## Sb2Te3, recoiling Te atom, tetradymite structure, bonded to 6 Sb, 140-atom cell at 0 K, at r2SCAN+rVV10's lattice, kicked about 3° off the line of one of its bonds, towards that neighbour, 3° from pointing at a bonded neighbour, 132° from the c axis, on a line that passes 0.2 Å from the Sb atom 3.2 Å ahead, one trajectory after a recoil of 9.09 eV
RPBE on r2SCAN geometries results
remark: not checked against measurements
excess potential energy ΔE<sub>pot</sub> over the pristine lattice at the trajectory's highest-energy snapshot: 6.40 eV

## ZnGaInO<sub>4</sub>, oxygen recoil atom, layered, ordered Ga/Zn sites, lattice constants b < a < c, 2 Ga + 2 Zn neighbours, 182 atoms, T = 0 K, PKA direction [0.54 1 0.46], 52° from the nearest bond direction, impact parameter 1.1 Å on the In atom 4.6 Å along the path, single run with E<sub>PKA</sub> = 14.3 eV
r²SCAN results
remark: not checked against measurements; may be off, as a trajectory didn't conserve energy well; may depend on the k-points and the cell's size
excess potential energy ΔE<sub>pot</sub> over the pristine lattice at the trajectory's highest-energy snapshot: 11.26 eV

## GaSb (space group F-43m), gallium recoil atom, single 15.7 eV recoil along [-1 -0.72 0.65] in a 144-atom cell at 0 K, 4-fold Sb coordination, launched 11° from the vector to a bonded neighbour, initial line of flight passing 0.5 Å from the Sb atom 2.6 Å ahead
PBEsol on r2SCAN geometries results
remark: not checked against measurements; the pseudopotentials are a few % off in the closest collision
excess potential energy ΔE<sub>pot</sub> over the pristine lattice at the trajectory's highest-energy snapshot: 10.83 eV

## GaInAs<sub>2</sub>, arsenic recoil atom, CuAu-ordered zinc blende, struck atom bonded to 2 Ga and 2 In, 144-atom supercell at 0 K, kick along [-1 0.25 0.08], 41° off the nearest bond, aimed 1.6 Å wide of the Ga atom 1.9 Å ahead, single trajectory following a 17.2 eV recoil
r2SCAN molecular dynamics results
potential energy relative to the perfect crystal at 60.73 fs: 9.31 eV
potential energy relative to the perfect crystal at 88.75 fs: 10.24 eV
potential energy relative to the perfect crystal at 135.74 fs: 11.76 eV
potential energy relative to the perfect crystal at 203.97 fs: 13.76 eV
potential energy relative to the perfect crystal at 305.68 fs: 10.37 eV
potential energy relative to the perfect crystal at 452.74 fs: 10.18 eV

## GaP (space group F-43m), gallium recoil atom, one 35.7 eV recoil event along [1 1 0.17] in a 144-atom cell at 0 K, 4-fold coordinated by P, launched 28° from the vector to a bonded neighbour, initial line of flight passing 0.5 Å from the Ga atom 3.8 Å ahead
r2SCAN molecular dynamics results
potential energy relative to the perfect crystal at 652.97 fs: 17.16 eV
potential energy relative to the perfect crystal at 976.46 fs: 12.88 eV
potential energy relative to the perfect crystal at 1466.91 fs: 10.77 eV

## BN, boron recoil atom, hexagonal BN structure, atom with 3 N neighbours, 192 atoms at 0 K, lattice from r2SCAN+rVV10, recoil direction [-0.46 -0.54 1 -0.4] (46° from a bond), passing 1.0 Å from the N atom 1.0 Å along the path, one run with a 24.8 eV recoil
r2SCAN molecular dynamics results
potential energy relative to the perfect crystal at 2.14 fs: 3.43 eV
potential energy relative to the perfect crystal at 3.22 fs: 6.09 eV
potential energy relative to the perfect crystal at 4.95 fs: 8.00 eV
potential energy relative to the perfect crystal at 6.88 fs: 9.64 eV
potential energy relative to the perfect crystal at 10.43 fs: 13.71 eV
potential energy relative to the perfect crystal at 15.55 fs: 17.23 eV